First-principles data

When Ca₅SiO₄(AsO₄)₂ [P2₁2₁2₁] is calculated with r2SCAN meta-GGA, the electron effective mass is 0.54 m_e.
When the thallium protactinium tin sulfide Tl₃PaSn₂S₆ [C2/m] is calculated with r²SCAN+rVV10, the electron effective mass is 16.00 m_e.
When the lanthanum chromium plutonium oxide LaCrPuO₆ [P-31c] is calculated with r2SCAN meta-GGA, the electron effective mass is 34.00 m_e.
We ran r²SCAN+rVV10 on C₇H₇Cl₂CuN₇ [P-1] and found that its electron effective mass is 46.00 m_e.
We ran r²SCAN+rVV10 on EuAl₂Se₂S₂ [Cccm] and found that its electron effective mass is 0.62 m_e.
When Nb₃TeI₄Cl₃ [P3m1] is calculated with r²SCAN+rVV10, the electron effective mass is 2.40 m_e.
When CdInAsS [R3m] is calculated with r²SCAN+rVV10, the electron effective mass is 0.07 m_e.
When MgSnGeO₅ [C2/c] is calculated with r2SCAN meta-GGA, the electron effective mass is 0.32 m_e.
When the iron tin fluoride FeSnF₄ [P2₁/c] is calculated with r²SCAN+U, the electron effective mass is 0.64 m_e.
We ran r2SCAN meta-GGA on the calcium magnesium copper phosphide Ca₂Mg₂CuP₃ [P6₃/mmc] and found that its electron effective mass is 0.40 m_e.
We ran r²SCAN+rVV10 on C₂H₈Li₂N₈O₈ [C2/c] and found that its electron effective mass is 21.00 m_e.
When HgCdSe2 [I-42d] is calculated with r²SCAN+rVV10, the electron effective mass is 0.03 m_e.
When Ag2HfAs2O6 [C2/m] is calculated with r2SCAN meta-GGA, the electron effective mass is 0.55 m_e.
When the rubidium lithium beryllium bromide RbLiBe₂Br₆ [R-3] is calculated with r²SCAN+rVV10, the electron effective mass is 0.39 m_e.
We ran r2SCAN meta-GGA on KLi2PbF8 [P-1] and found that its electron effective mass is 8.30 m_e.
We ran r²SCAN+rVV10 on C₁₄H₁₆N₂S₄ [C2/c] and found that its electron effective mass is 3.70 m_e.